Computed values

Task: estimate the DFT (r2SCAN) result for AsPO$_{5}$ (P2$_{1}$2$_{1}$2$_{1}$, no. 19).
Answer: shear modulus 76 GPa and Young modulus 189 GPa

Q: What does DFT (r2SCAN) give for a (102)-oriented Mo$_{5}$Mn surface (P4/mmm, no. 123)?
A: The surface energy is 2.98 J/m².

Q: What does DFT (r2SCAN) give for In$_{6}$Pb (R-3, no. 148)?
A: The ρ is 7.78 g/cc, the cohesive energy (E$_{coh}$) is 2.44 eV atom⁻¹ and the density of states at the Fermi level is 0.43 per eV per atom.

Q: What does DFT (r2SCAN) give for a (150)-oriented PrMgGa$_{3}$ surface (Cmcm, no. 63)?
A: The vacuum work function is 3.80 eV.

Task: estimate the r²SCAN+rVV10 result for BaGa2I6 (R3).
Answer: calculated bandgap 2.92 eV

Task: estimate the DFT (r2SCAN) result for the (10-10) surface of Ti3SnC2 MAX phase (P63/mmc).
Answer: surface energy 1.86 J/m²

Q: What does DFT (r2SCAN) give for the (100) surface of HfMnCo4 (F-43m)?
A: The surface energy is 2.53 J/m².

Q: What does PBE0 give for BaTe$_{3}$ (barium tritelluride) (P-42$_{1}$m, no. 113)?
A: The atomic volume is 35.8 Å3/atom.

Task: estimate the DFT (r2SCAN) result for a (100)-oriented GeSi$_{7}$ surface (P-43m, no. 215) (remark: may be polar).
Answer: surface energy 1.41 J/m²

Task: estimate the DFT (r2SCAN) result for rock-salt vanadium(IV) carbide.
Answer: ΔH$_{f}$ -0.50 eV atom⁻¹
In experiments on VC (Fm-3m), the formation enthalpy is -100.8 kJ/mol (cubic, 298 K).

Task: estimate the DFT (r2SCAN) result for a (111)-oriented GdPt$_{3}$ surface (Pm-3m, no. 221).
Answer: vacuum work function 4.26 eV

Task: estimate the DFT (r2SCAN) result for a (110)-oriented Al$_{2}$SeS$_{2}$ surface (I4$_{1}$md, no. 109).
Answer: ionization potential (IP) 6.04 eV

Q: What does hybrid DFT (HSE06) give for Ag₂HgSnTe₂Se₂ (C2) (carriers: electrons)?
A: The smallest vertical energy difference, up to 5 eV, between the electron band and the next band near the conduction band edge in HSE06 is 2.02 eV.

Task: estimate the r²SCAN+U result for Sr$_{2}$FeAlO$_{6}$ (Fm-3m, no. 225).
Answer: bulk elastic modulus 162 GPa

Q: What does DFT (r2SCAN) give for MAX-phase niobium gallium carbide?
A: The shear modulus is 111.9 GPa and the Young modulus is 280 GPa.

Q: What does AMSET without the carriers' screening of phonons (r²SCAN's bands fitted to HSE06's, with spin-orbit coupling) give for RbBiS$_{2}$ (R-3m, no. 166)?
A: The polar optical phonon (POP) fraction of intrinsic electron scattering at 900 K is 95 %, the ratio of the maximum n-type power factor along the best axis to the worst-axis power factor at the same carrier concentration (AMSET, 900 K) is 120.6, the peak n-type thermoelectric power factor S²σ at 900 K along the most favorable axis, from AMSET is 4.1 μW/(cm K²), the n-type electrical conductivity from AMSET at a carrier density of 10¹⁹ cm⁻³ and T = 900 K is 12 S/cm and the AMSET-calculated mobility at 900 K for an electron concentration of 10¹⁹ cm⁻³ is 7 cm²/Vs.

Task: estimate the DFT (r2SCAN) result for BiCo$_{2}$O$_{6}$ (P-31m, no. 162) (wavelength: 633, thickness: 10).
Answer: b* component in CIE L*a*b* color space -2, CIE 1976 a,b chroma 4, solar absorption efficiency of a flat surface 62 %, visible light transmittance of a film 10 nm thick 59 %, hyperbolic window width ΔE 0.00 eV and reflectance contrast between polarisations at 633 nm 5 points

Task: estimate the hybrid DFT (HSE06) result for InSeBr (P21/c).
Answer: calculated bandgap 2.66 eV

Task: estimate the r²SCAN+U result for InV$_{3}$O$_{8}$ (P1, no. 1).
Answer: shear modulus 45 GPa and Young modulus 123 GPa

Q: What does DFT (r2SCAN) give for a (101)-oriented olivine Lu$_{2}$ZnS$_{4}$ surface?
A: The surface energy is 0.74 J/m².

Q: What does r²SCAN+rVV10 give for Mg$_{2}$CdO$_{3}$ (I4/mmm, no. 139)?
A: The bulk elastic modulus is 160 GPa.

Task: estimate the hybrid DFT (HSE06) result for Mg$_{4}$CdSe$_{5}$ (R3m, no. 160).
Answer: calculated bandgap 2.69 eV

Q: What does DFT (r2SCAN) give for Li$_{2}$Mn$_{3}$O$_{7}$ (P-1, no. 2)?
A: The maximum on-site magnetic moment is 2.43 Bohr magnetons, the saturation magnetisation μ_0M_s is 0.00 T and the energy of the lowest non-ferromagnetic order relative to the ferromagnetic state is -7 meV per magnetic atom.

Q: What does phonons at Γ and the response to a field (r²SCAN) give for Mg$_{3}$SeS$_{2}$ (C2/c, no. 15) (temperature: 900, bands: hse06, carriers: holes, doping: 19)?
A: The ε$_{static}$ as supplied to AMSET is 15.8 and the effective polar optical phonon energy ħω_po is 45 meV.